DFT results

With DD-r2SCAN + one-dimensional multiphonon theory with HSE06 coupling, we obtain for a B_Hf center in baddeleyite-type hafnia (μ_tot(q = 0) = 1 μB, μ_tot(q = -1) = 0 μB) (remark: it has rearranged away from the named sites; the host also self-traps holes; from an extrapolated curve; near or past the s-wave limit, so it only shows fast capture; such values missed their lab check badly, and real capture can be far faster) a hole capture cross-section σ_p at 300 K via direct multiphonon emission, defect charge q = -1 before capture of 2.5e-13 cm².

With HSE06 + one-dimensional multiphonon theory, we obtain for a Rh_i center in 4H-silicon carbide (μ_tot(q = +2) = 1 μB, μ_tot(q = +1) = 2 μB) (remark: the spin is unsure; the carrier changes its orbital on the way; from an extrapolated curve; such values missed their lab check badly, and real capture can be far faster) a hole capture cross-section σ_p at 300 K via direct multiphonon emission, defect charge q = +1 before capture of 8.8e-20 cm², a hole capture cross-section σ_p at 150 K via direct multiphonon emission, defect charge q = +1 before capture of 8e-21 cm², a hole capture cross-section σ_p at 450 K via direct multiphonon emission, defect charge q = +1 before capture of 3.8e-19 cm², a direct multiphonon rate coefficient for hole capture at T = 300 K into the defect with initial charge q = +1 of 8e-13 cm³/s and an activation energy of the hole capture cross section near 300 K for charge state +1 of 0.09 eV.

With HISS + one-dimensional multiphonon theory with HSE06 coupling, we obtain for Ca on Ga's site next to a vacancy of N in wurtzite GaN in P63mc (net spin 0 μB at charge +2 and 1 μB at charge +1) (remark: from an extrapolated curve; other routes probably dominate; such values missed their lab check badly, and real capture can be far faster) a direct multiphonon electron capture cross-section at 300 K, charge state +2 of 5.7e-22 cm².